Computed values

Q: What does r2SCAN with a full core hole give for an O atom (of a hydroxyl; neighbours In at 2.21 Å (which has 6 O), In at 2.25 Å (5 O), In at 2.37 Å (6 O); H at 1.000 Å; 1.0 Å from the defect) at interstitial H (charge +1; as a hydroxyl; nearest metals Zn at 2.3 Å, In at 2.6 Å, In at 2.7 Å, In at 2.8 Å and In at 2.9 Å) in amorphous multicomponent oxide with In, Ga and Zn cations in a mole ratio of 5:1:3 (broadened by 1 eV, energy scale aligned to the experimental peak of ZnO) (remark: such values missed their lab check; a learned potential made the glass)?
A: The O K-edge absorption onset at a cross section of 0.25 Mb is 532.85 eV, the centre of gravity of the oxygen K-edge X-ray absorption spectrum over 528–548 eV is 539.56 eV, the location of the 1st of 3 maxima in the O K-edge absorption cross-section is 534.0 eV, the position of the 2nd of 3 oxygen K-edge absorption peaks is 536.8 eV and the O K-edge photoabsorption peak location (no. 3 of 3) is 539.3 eV.

Q: What does HSE06 ΔSCF on r2SCAN+rVV10 geometries give for a C atom (bonded to H and 2 C; one of 2 alike) of intact adsorbed Pt(MeCp)Me3 on bare (100)-oriented silicon surface with asymmetric dimers in a primitive (2×2) pattern (0.85 nm⁻² coverage) (remark: not checked against measurements; partly dissociated, with a bond stretched by over 18%; at best metastable, as a reacted form is lower; less sure, as electrons probably drifted into a level that the hole pulls down)?
A: The core-level C 1s binding-energy shift (relative to C bonded to H, 2 C and Pt in gaseous Pt(MeCp)Me3, 1.42, 1.43 and 2.33 Å from its heavy neighbours) is -1.07 eV.

Q: What does ωB97M-V without VV10//ωB97X-D3(BJ) give for gaseous SiF(OMe) (name: fluoro(methoxo)silicon) (remark: not checked against measurements)?
A: The orientationally averaged static electronic polarizability is 6.86 Å³.

Q: What does r2SCAN-D4//PBE0-D3(BJ) give for the gas-phase reaction PCl3 + H2O → PCl2(OH) + HCl (remark: not checked against measurements)?
A: The heat of reaction at 298 K (ΔH, negative if exothermic) is -21.7 kJ mol⁻¹.